DFT results

At the B2GP-PLYP-D3(BJ)//ωB97X-D3(BJ) level, gaseous Mo(dmae) (name: (2-dimethylaminoethoxo)molybdenum) (remark: not checked against measurements) shows an IP_vert of 5.62 eV and an IP_ad of 5.22 eV.

At the PBE0-D3(BJ)//ωB97X-D3(BJ) level, gaseous Sn(OtBu)4 (name: tetrakis(tert-butoxo)tin) (remark: not checked against measurements) shows an IP_vert of 8.84 eV, an IE_ad (rearranged cation structure) of 8.08 eV, an adiabatic electron affinity of 0.97 eV and an anion vertical detachment energy of 2.40 eV.

According to r²SCAN-D4//ωB97X-D3(BJ), gaseous GaH(OEt) (name: ethoxohydridogallium) (remark: not checked against measurements) has an IP_vert of 8.03 eV, an IP_ad of 7.00 eV, an EA_v of 0.94 eV, an adiabatic electron affinity of 1.44 eV and an anion vertical detachment energy of 1.85 eV.

At the ωB97M-V//ωB97X-D3(BJ) level, gaseous CO2 (name: carbon dioxide) shows an IP_vert of 13.79 eV and an IP_ad of 13.68 eV.

According to ωB97M-V//ωB97X-D3(BJ), gaseous Y(SiH3)3 (name: tris(silyl)yttrium) (remark: not checked against measurements) has an IP_vert of 8.53 eV, an IE_ad (rearranged cation structure) of 6.46 eV, an EA_v of 1.54 eV, an adiabatic electron affinity of 1.73 eV and an anion vertical detachment energy of 1.85 eV.

At the ωB97M-V//ωB97X-D3(BJ) level, gaseous cyclohexene shows an IP_vert of 8.99 eV and an IP_ad of 8.63 eV.

According to CCSD(T)//ωB97X-D3(BJ), gaseous HfOCl2 (name: dichlorooxohafnium) (remark: not checked against measurements) has an IP_vert of 11.28 eV, an IP_ad of 10.46 eV, an EA_v of 2.05 eV, an adiabatic electron affinity of 2.17 eV and an anion vertical detachment energy of 2.26 eV.

According to PBE0-D3(BJ)//ωB97X-D3(BJ), gaseous TiHCl (name: chlorohydridotitanium) (remark: not checked against measurements) has an IP_vert of 8.08 eV, an IP_ad of 7.79 eV and an EA_v of 0.77 eV.

According to B2GP-PLYP-D3(BJ)//ωB97X-D3(BJ), gaseous NHCl2 (name: dichloroamine) has an IP_vert of 10.33 eV.

At the PBE0-D3(BJ)//ωB97X-D3(BJ) level, gaseous MoCl2(NCMe) (name: (acetonitrile)dichloromolybdenum) (remark: not checked against measurements) shows an IP_vert of 8.46 eV, an IE_ad (rearranged cation structure) of 7.49 eV and an EA_v of 1.25 eV.

According to ωB97M-V//ωB97X-D3(BJ), gaseous InFCl (name: chlorofluoroindium) (remark: not checked against measurements) has an IP_vert of 9.54 eV, an IP_ad of 8.49 eV, an EA_v of 2.72 eV, an adiabatic electron affinity of 3.25 eV and an anion vertical detachment energy of 3.65 eV.

At the ωB97M-V//ωB97X-D3(BJ) level, gaseous OsO3 (name: osmium trioxide) shows an IP_vert of 11.60 eV.